Task: estimate the r2SCAN result for oxygen-site sulfur adjacent to oxygen-site carbon in alpha-quartz SiO₂ (P3₂21, no. 154) (net charge 0 e) (remark: such values missed their lab check; the frozen core may make Si's shifts 10 to 20% too large).
Answer: Si 2p binding energy shift from the defect-free crystal in the initial-state approximation, for one atom 1.9 Å from the defect centre (lower value of 2 site types at this distance) -0.75 eV, initial-state ΔE_B(Si 2p) w.r.t. perfect crystal (one atom at r = 1.9 Å from defect center, higher-valued of 2 site types at this r) -0.67 eV, defect-induced change in the 2p binding energy of one silicon atom 2.8 Å from the center of the defect (initial-state model, relative to the perfect crystal) 0.27 eV and defect-induced change in the 2p binding energy of one silicon atom 3.4 Å from the center of the defect (initial-state model, relative to the perfect crystal) 0.42 eV

Task: estimate the one-shot HSE06 on r²SCAN+rVV10 orbitals and geometries result for a vacuum-separated HfO₂ (100) slab containing 6 cation planes and constructed from the antipolar orthorhombic structure (space group Pbca) (planes indexed in a 10.0 Å × 5.2 Å × 5.0 Å cell, 3 O → 2 N exchanges at a coverage of 1 per 26 Å² cell on each face) (remark: this method missed its lab check; the k-mesh can miss a band edge).
Answer: ionization energy from the bulk VBM averaged over both surfaces 8.45 eV

Q: What does r²SCAN+rVV10 on rev-vdW-DF2 geometries give for an ordered monolayer of the alkyne C6H10 (R-C≡CH → RCC* + ½ H2, R = butyl) on bare TiN(100) (3.74 molecules per nm², 1 per cell) (remark: not checked against measurements)?
A: The per-molecule reaction energy ΔE_r (from the uncoated surface and gaseous reactant, ΔE_r < 0 favorable) is -0.88 eV and the WF of the uncoated surface is 2.79 eV.

Q: What does LAK on r²SCAN geometries give for an O atom (neighbours Zn at 1.92 Å (which has 3 O), Ga at 1.92 Å (4 O), Zn at 1.99 Å (4 O); 2.44 Å from the defect) at an O vacancy holding one H (charge +1; as H on metal; the missing O was bonded to 2 Ga and 1 Zn; nearest metals Ga at 1.8 Å, Ga at 2.1 Å, Zn at 2.7 Å, In at 3.6 Å and In at 3.9 Å) in amorphous InGaZnO4 of low density (5.24 g/cm³) (remark: such values missed their lab check; a learned potential made the glass)?
A: The C_Q (e²qQ/h) of ¹⁷O is 3.41 MHz and the electric field gradient asymmetry parameter is 0.28.

Q: What does harmonic transition-state theory on RPBE//rev-vdW-DF2 give for the reaction Ru(Me-amd)* → Ru* + Me-amd* on Ru(10-11) (Me-amd: N,N'-dimethylacetamidinate)?
A: The log10 of the rate constant of the forward reaction in s⁻¹ at 200 °C is 13.0, the log10 of the rate constant of the forward reaction in s⁻¹ at 300 °C is 13.1, the log10 of the rate constant of the forward reaction in s⁻¹ at 400 °C is 13.1 and the base-10 logarithm of the per-site reverse rate constant in s⁻¹ at 300 °C and unit coverages is 8.9.

Task: estimate the RPBE ΔSCF on r²SCAN+rVV10 geometries result for a surface Mo atom (bonded to H and 10 Mo, and to C of the adsorbate; level with the adsorbate-free surface's top heavy atom; one of 2 alike) beside the adsorbed product of the step NMe2* → MeN=CH2* + H* (earlier: NMe2 is adsorbed alone) on bare Mo(110) slab (adsorption density 0.89 nm⁻²) (remark: its lab check passed, but had no case like this; the product may have lower forms).
Answer: Mo 3d5/2 binding energy (referenced to the Fermi level, calibrated to one measured line) 227.72 eV and Mo 3d5/2 core-level shift with respect to the substrate line -0.17 eV

Q: What does LDA give for wurtzite Al0.67Sc0.33N with Y on 8.33% of the cation sites (stress-free, one quasi-random Al28Sc16Y4N48 cell, single domain) (remark: not checked against measurements)?
A: The second-order elastic constant C11 is 277 GPa, the second-order elastic constant C12 is 157 GPa, the second-order elastic constant C13 is 140 GPa, the second-order elastic constant C33 is 176 GPa and the second-order elastic constant C44 is 96 GPa.

Q: What does r²SCAN-D4/SMD//B3LYP-D4 give for HF + Si(OH)₃(OSiH₃) → H₂O + SiF(OH)₂(OSiH₃) (in water) (1 M undissociated species in pure water, implicit solvent only) (remark: checked against only a few measurements; the continuum hydrates HF too weakly)?
A: The ΔG of reaction (25 °C) is -34.9 kJ/mol.

Task: estimate the rev-vdW-DF2 result for adsorbed HCHO on bare Rh(111) (molecular adsorption, coverage 1.01 nm⁻²) (remark: the same calculation in r2SCAN+rVV10 missed its lab check).
Answer: adsorption energy (negative if bound) -1.14 eV

Task: estimate the binary-encounter-Bethe (BEB) theory on Hartree-Fock orbitals with an ωB97M-V threshold result for gaseous Rh(CO)(PMe3) (name: carbonyl(trimethylphosphine)rhodium) (remark: not checked against measurements; Hartree-Fock's electronic state may differ from DFT's).
Answer: total electron-impact ionization cross section Q_ion(8 eV) 0.206 Å², total electron-impact ionization cross section Q_ion(10 eV) 0.772 Å², total electron-impact ionization cross section Q_ion(12 eV) 1.80 Å², total electron-impact ionization cross section Q_ion(15 eV) 3.68 Å², total electron-impact ionization cross section Q_ion(20 eV) 7.80 Å² and total electron-impact ionization cross section Q_ion(30 eV) 14.2 Å²

Task: estimate the PBEsol ΔSCF on r²SCAN+rVV10 geometries result for an In atom (in C2H6In; bonded to 2 C, and to 2 O of the surface) of the adsorbed product of the step O-H* + InMe3 → O-InMe2* + CH4 on hydroxylated anatase TiO2(001), with 4.7 terminal OH per nm² (coverage 0.78 per nm²) (remark: not checked against measurements; the real surface's full reconstruction is left out; the product may have lower forms).
Answer: ΔCEBE(In 3d5/2) relative to In bonded to 3 C in gas-phase InMe3 -0.57 eV

Q: What does r2SCAN give for a freestanding 0.6-nm-diameter nanowire oriented along the [111] direction of Mo₃Al (Pm3̄n, no. 223) (Al₄Mo₁₂ per period, 16 atoms in total) (remark: magnetic here, unlike the bulk, perhaps spuriously)?
A: The average bond length change upon relaxation from the ideal cut is -3.7 % and the maximum transverse internuclear separation d_max in the wire is 5.0 Å.

Q: What does r²SCAN + transition-state theory with a kT/h prefactor give for a Si dangling bond with mixed back-bonding (two O, one Si) near SiO₂-covered Si(110) (1.4 Å into the amorphous SiO2 from interface 1, total charge 0, reaction: Si-H + H2O → Si-OH + H2) (remark: one path at one site in one model; not checked against measurements)?
A: The log10 k_f (k_f in s⁻¹, ZPE-corrected) at 125 °C is -6.0 and the log10 k_f (k_f in s⁻¹, ZPE-corrected) at 400 °C is 2.0.

Q: What does ωB97X-D3(BJ) give for gaseous F2⁻ (doublet, much stretched, anion of: fluorine)?
A: The zero-point energy is 0.026 eV and the vibrational constant ω_e is 415 cm⁻¹.

Q: What does r²SCAN+rVV10 give for the reaction SiHCl3 → SiHCl2* + Cl* on amorphous Al₂O₃ with 7.2 OH/nm² (1.11 nm² surface unit cell) (remark: one patch of a glass that a learned potential made; other bonds change too; the slab has a lower form)?
A: The Bader atomic charge of the Al atom taking part in the reaction, at the transition state is 2.60 e, the Bader atomic charge of the O atom taking part in the reaction, at the transition state is -1.52 e, the Bader atomic charge of the Si atom taking part in the reaction, at the transition state is 3.01 e and the Bader atomic charge of the Cl atom taking part in the reaction, at the transition state is -0.76 e.

Task: estimate the r2SCAN result for a Ga atom (with a share of the trapped electrons; neighbours O at 1.86, 1.87 and 1.88 Å; nearest metal Ga at 2.51 Å; 1.59 Å from the defect) at an O vacancy (charge 0; the missing O was bonded to 2 Ga and 2 Zn; nearest metals Ga at 1.4 Å, Ga at 1.6 Å, Zn at 2.3 Å, Zn at 2.8 Å and Zn at 2.9 Å) in a-Ga-Zn-O (cation ratio Ga:Zn = 1:1) (remark: such values missed their lab check; a learned potential made the glass).
Answer: ⁷¹Ga quadrupolar coupling constant C_Q 16.2 MHz and electric field gradient asymmetry parameter 0.75

Task: estimate the ωB97M-V//ωB97X-D3(BJ) result for the gas-phase dissociative ionization e⁻ + Ge(vinyl)2 → Ge(vinyl)⁺ + C2H3 + 2 e⁻ (remark: not checked against measurements).
Answer: thermochemical threshold at 0 K 9.96 eV

Q: What does r2SCAN give for an In atom (bonded to 5 O; 3.39 Å from the defect) at an O vacancy holding one H (charge +1; as H on metal; the missing O was bonded to 2 In and 2 Ga; nearest metals In at 2.2 Å, Ga at 2.4 Å, Ga at 2.4 Å, In at 2.8 Å and Ga at 3.4 Å) in a-In-Ga-O (cation ratio In:Ga = 1:1) (remark: not checked against measurements; a learned potential made the glass; without the cell's charged background, about 0.2 eV higher per unit of positive charge; with the core hole its sign may differ)?
A: The initial-state In 1s core-level shift (CLS) from the mean In binding energy in the defect-free film is 0.03 eV and the initial-state chemical shift of the In 1s XPS binding energy from the same atom's defect-free value is -0.12 eV.

Task: estimate the r2SCAN result for an O vacancy (charge +1; the missing O was bonded to 1 Ga and 2 Zn; nearest metals Ga at 1.8 Å, Zn at 2.0 Å, Zn at 2.8 Å, Zn at 3.0 Å and Zn at 3.3 Å) in a-InGaZnO (In:Ga:Zn = 2:1:1) (remark: not checked against measurements; a learned potential made the glass; this form is never the stable one in HSE06).
Answer: rms width of the whole ESR spectrum from In, Ga and H hyperfine coupling 89.4 mT, rms width of the whole ESR spectrum from In, Ga and H hyperfine coupling with the dominant nucleus omitted 9.5 mT and participation ratio P of the spin distribution (~170-atom cell, whole cell = 1) 0.032

Task: estimate the ωB97M-V//ωB97X-D3(BJ) result for the gas-phase dissociation AlH2(OEt)⁻ → AlH2 + OEt⁻ (remark: not checked against measurements).
Answer: ΔE_diss(0 K) 3.42 eV

Q: What does a mean-field microkinetic model on optB88-vdW//rev-vdW-DF2 (worse than guessing on published processes) give for thermal PtSi ALD on PtSi(011) (Si termination, b < a < c) with Pt(CH₂CHCH₂)₂ as the precursor and SiHCl₃ followed by H₂ as co-reactants (doses: 10 Pa for 2 s then 100 Pa for 10 s then 100 Pa for 10 s, with 5 s purges) (remark: this model missed its lab check; growth from the precursor alone may be false; the model has no sink for the precursor's carbon, so any that stays limits growth; saturation is unsure, as dense layers rebuild the surface; self-limited growth, off the film's composition)?
A: The net GPC (Pt, 400 °C) is 3.5 atoms/nm² and the net GPC (Si, 400 °C) is 0.055 atoms/nm².

Q: What does ωB97M-V//r²SCAN+rVV10 give for the reaction N-H* + W(NtBu)2(NMe2)2 → N-W(NtBu)2(NMe2)* + HNMe2 (first ligand exchange) on β-Si₃N₄(0001), surface coverage 6.0 NH₂ nm⁻² and 6.0 NH nm⁻² (surface cell area 1.50 nm²) (remark: r2SCAN+rVV10 missed its lab check on barriers)?
A: The forward reaction barrier from the adsorbed state is 1.00 eV, the relative energy of the transition state (zero = separated reactants) is 0.10 eV, the reverse reaction barrier relative to the adsorbed product state is 0.84 eV and the overall reaction barrier, maximum energy rise from any state to a subsequent state, including product desorption is 1.00 eV.

Q: What does r²SCAN molecular dynamics give for the recoil ejection of SiH3 from the surface of pristine Si(100) in the p(2×2) buckled-dimer reconstruction after an uptake of 13.5 H atoms nm⁻² (3.858 eV center-of-mass recoil of SiH₃ along the outward normal, with its Si atom 0.90 Å below the highest atom and 1 Si-Si bond to the substrate, cell area 1.18 nm², T = 0 K, one trajectory)?
A: The magnetic moment summed over the atomic spheres of the SiH₃ at 10.62 fs is 0.00 Bohr magnetons, the magnetic moment summed over the atomic spheres of the SiH₃ at 23.44 fs is 0.00 Bohr magnetons, the magnetic moment summed over the atomic spheres of the SiH₃ at 38.84 fs is 0.00 Bohr magnetons, the magnetic moment summed over the atomic spheres of the SiH₃ at 63.04 fs is 0.24 Bohr magnetons and the magnetic moment summed over the atomic spheres of the SiH₃ at 96.04 fs is 0.31 Bohr magnetons.

Q: What does optB88-vdW//rev-vdW-DF2 give for NbAl₃(213) (I4/mmm, no. 139) (outer planes as cut: Al/Al/Nb/Al at depths of 0.0/0.4/0.7/1.1 Å, axes: 3.8 × 3.8 × 8.6 Å) (remark: not checked against measurements)?
A: The electron work function is 4.31 eV.

Q: What does transition-state theory on r²SCAN+rVV10 give for tricarbonyl(trimethylenemethane)ruthenium adsorbed on a full inhibitor layer of diethyl sulfide (bound by Et2S → C4H9S* + ½ H2; 2.7 per nm²) on Cu(111) (clean surface) (10 Pa gas pressure, 1.48 nm² cell) (remark: not checked against measurements; with estimated vibrations)?
A: The log10(equilibrium coverage) of the molecularly adsorbed species at 250 °C, as a fraction of sites and with reactions neglected is -10.7.

Q: What does PBE0-D3(BJ)//ωB97X-D3(BJ) give for the gas-phase dissociative ionization e⁻ + GaH2Ph → GaHPh⁺ + H + 2 e⁻ (remark: not checked against measurements)?
A: The thermochemical threshold at 0 K is 9.57 eV.

Q: What does PBE0-D3(BJ)/SMD//B3LYP-D4 with no outer waters give for [Al(H₂O)₆]³⁺ + NCS⁻ ⇌ [Al(NCS)(H₂O)₅]²⁺ + H₂O in water (ligand, in any protonation state: thiocyanate) (remark: the same calculation in ωB97M-V/SMD missed its lab check; the method's mean absolute error on like measurements is 8.8 log units)?
A: The lg K for complex formation at 25 °C is 8.8.

Task: estimate the r2SCAN result for an O atom (neighbours Zn at 1.93 Å (which has 4 O), Zn at 1.95 Å (4 O), Zn at 1.96 Å (3 O), In at 2.29 Å (6 O); 3.34 Å from the defect) at an O vacancy (charge +1; the missing O was bonded to 1 In and 2 Zn; nearest metals Zn at 1.7 Å, Zn at 1.9 Å, In at 2.4 Å, In at 3.4 Å and Zn at 3.6 Å) in a-In-Zn-O (cation ratio In:Zn = 1:1) (remark: a learned potential made the glass; it may ionize in a larger cell; this form is never the stable one in HSE06).
Answer: s-like net spin within the atom's PAW radius 0.004 electrons and p-orbital spin population in the atom's PAW sphere 0.048 electrons

Q: What does r²SCAN+rVV10//rev-vdW-DF2 give for HMe-amd adsorbed on Ru/Si-terminated CsCl-type RuSi(110) (HMe-amd: N,N'-dimethylacetamidine) (remark: the same calculation in rev-vdW-DF2 missed its lab check on binding energies)?
A: The adsorption Gibbs free energy ΔG_ads(T, p) at T = 200 °C and p = 10 Pa, harmonic approximation is -0.07 eV, the adsorption Gibbs free energy ΔG_ads(T, p) at T = 300 °C and p = 10 Pa, harmonic approximation is 0.20 eV and the adsorption Gibbs free energy ΔG_ads(T, p) at T = 400 °C and p = 10 Pa, harmonic approximation is 0.48 eV.

Task: estimate the harmonic transition-state theory on rev-vdW-DF2 result for SiHF₃_ad → SiHF₂_ad + F_ad on IrSi (011) (Si-terminated, axes b < a < c) (remark: this method missed its lab check on barriers; the path may rise further; only an estimate, as no saddle converged; further bonds break past the saddle).
Answer: log10 of the rate constant of the forward reaction in s⁻¹ at 200 °C 10.7, log10 of the rate constant of the forward reaction in s⁻¹ at 300 °C 10.9, log10 of the rate constant of the forward reaction in s⁻¹ at 400 °C 11.0, base-10 logarithm of the per-site reverse rate constant in s⁻¹ at 300 °C and unit coverages -0.7 and common logarithm of the reaction probability per molecule striking the surface from the gas at 300 °C -2.4

Task: estimate the PBEsol ΔSCF on r²SCAN+rVV10 geometries result for a surface Ti atom (bonded to H and 7 Si, and to Si of the adsorbate; 0.1 Å above the adsorbate-free surface's top heavy atom) beside intact adsorbed SiH4 on clean C54-TiSi₂(001) slab (adsorption density 0.64 nm⁻²) (remark: its lab check passed, but had no case like this; the thin slab distorts; the surface is metastable, as it has a lower form; its calibration, in a metal, may not carry over).
Answer: Ti 2p3/2 binding energy (referenced to the Fermi level, calibrated to one measured line) 453.83 eV

Task: estimate the RPBE//r²SCAN+rVV10 result for the etch step (*Ge)(*GeH)(*Si)Si(OH) + H2O(g) → (*Ge)(*Si)Si(OH)2 + *GeH2 (H2O breaking the Si-Ge dimer bond) on (2×1)-reconstructed Si₀.₅Ge₀.₅(100) surface with each dimer atom terminated by one hydrogen atom (attack on the 2.46 Å bond of Si, initial distances to O, Si, Ge and Ge of 1.66, 2.36, 2.40 and 2.46 Å respectively, 1.22 nm² slab cell) (remark: not checked against measurements; one random arrangement of the alloy).
Answer: reactant adsorption energy (negative if bound) -0.18 eV and reaction energy from separated reactants to product -0.37 eV